Calculated properties

WGeSi (C2/m); MACE-MPA-0 (machine-learned potential) (remark: without LO-TO splitting); highest phonon wavenumber at q = 0 (without LO–TO splitting) 366 1/cm
ordered Sn$_{0.75}$Si$_{0.25}$O$_2$ (No. 148), biaxially strained by +1.6% in the (0001) plane; DFT (PBEsol) (remark: without LO-TO splitting); highest phonon wavenumber at q = 0 (without LO–TO splitting) 692 1/cm